Calculated properties

- Al2PAs [R3m], at 6 GPa: r2SCAN meta-GGA cell volume per atom 20.4 Å³ per atom
- Ti3CuAl2 [P2/m, no. 10], (001) in-plane biaxial strain of +1%: GGA-PBE cell volume per atom 15.8 Å³ per atom